formula & case & method & remark & change in the top electron barrier on going from the stoichiometric to the off-stoichiometric interface [eV] \\
\hline
(111)-oriented polar orthorhombic ZrO$_{2}$ (space group Pca2_1) between short-circuited (0001)-oriented ruthenium electrodes & 6 cation planes thick, hcp Ru strained to fit the film, abrupt single-domain model, polarization counted from cubic fluorite, with 1/2 F added for each outermost cation at its top interface, polarized toward the top interface & TASK on r²SCAN+rVV10 geometries & not checked against measurements; rough, as the potential in the film isn't linear; the film became distorted at an interface & 0.12 \\
capacitor stack at 0 V (film: wurtzite AlN (0001), both electrodes: Ru (0001)) & 8 cation planes thick, hcp Ru strained to fit the film, abrupt single-domain model, with 1/3 H added for each outermost cation at its top interface, polarized toward the top interface & LDA on r²SCAN+rVV10 geometries & not checked against measurements; sensitive to the k-mesh in the reference capacitor & -0.09 \\
(001)-oriented polar orthorhombic Hf$_{0.5}$Zr$_{0.5}$O$_{2}$ (space group Pca2_1) between short-circuited tantalum-terminated TaN(111) electrodes & 8 cation planes thick, ordered alloy, rock-salt TaN strained to fit the film, abrupt single-domain model, polarization counted from cubic fluorite, with 1 O removed for each outermost cation at its top interface, polarized toward the top interface & r²SCAN+rVV10 & not checked against measurements; an electrode reconstructed; an electrode reconstructed in the reference capacitor & -1.35 \\
a shorted capacitor of polar (Pca21) HfO2 (111) between Ru(0001) electrodes & 6 cation planes thick, hcp Ru strained to fit the film, abrupt single-domain model, polarization counted from cubic fluorite, with 1/2 O added and 1/2 H added for each outermost cation at its top interface, polarized away from the top interface & LDA on r²SCAN+rVV10 geometries & not checked against measurements & 0.37 \\
(001)-oriented polar orthorhombic Hf$_{0.5}$Zr$_{0.5}$O$_{2}$ (space group Pca2_1) between short-circuited oxygen-terminated RuO$_{2}$(100) electrodes & 8 cation planes thick, ordered alloy, rutile RuO2 strained to fit the film, abrupt single-domain model, polarization counted from cubic fluorite, with 1/2 O added and 1/2 H added for each outermost cation at its top interface, polarized away from the top interface & PBEsol on r²SCAN+rVV10 geometries & not checked against measurements; sensitive to spin; the film became distorted at an interface; sensitive to spin in the reference capacitor; the reference film became distorted at an interface & 0.11 \\
short-circuited Pt(111)/Hf$_{0.5}$Zr$_{0.5}$O$_{2}$(111)/Pt(111) capacitor with the film in the ferroelectric Pca2_1 phase & 6 cation planes thick, ordered alloy, fcc Pt strained to fit the film, abrupt single-domain model, polarization counted from cubic fluorite, with Ta in place of all the outermost cations and 1/2 O added for each outermost cation at its top interface, polarized away from the top interface & r²SCAN+rVV10 & not checked against measurements; an electrode reconstructed; an electrode reconstructed in the reference capacitor & -0.63 \\
wurtzite Al$_{0.67}$Sc$_{0.33}$N(0001) thin-film capacitor with its top and bottom Mo(110) electrodes shorted together & 8 cation planes thick, ordered alloy with zigzag chains of the rarer cation, bcc Mo strained to fit the film, single domain, with Y in place of all the outermost cations at its top interface, polarized away from the top interface & RPBE on r²SCAN+rVV10 geometries & not checked against measurements; carriers spilled into the film in r2SCAN+rVV10, so barriers and fields reflect a pinned band edge, not the interface & -1.32 \\
(001)-oriented polar orthorhombic Hf$_{0.5}$Zr$_{0.5}$O$_{2}$ (space group Pca2_1) between short-circuited (110)-oriented molybdenum electrodes & abrupt single-domain model, ordered alloy of 8 cation layers, bcc Mo coherently strained to the film, cubic fluorite as the polarization reference, full Sc substitution of the terminal cations and 1/2 O vacancies per terminal cation at the top interface, polarized downward & r²SCAN+rVV10 & not checked against measurements & 0.97 \\
wurtzite-phase Al$_{0.67}$Sc$_{0.33}$N (0001) layer between two grounded Ti-terminated TiN (111) contacts & 8 cation planes thick, ordered alloy with zigzag chains of the rarer cation, rock-salt TiN strained to fit the film, single domain, with Mg in place of all the outermost cations at its top interface, polarized away from the top interface & RPBE on r²SCAN+rVV10 geometries & not checked against measurements; the electrode is strained by up to 5.6% & 0.80 \\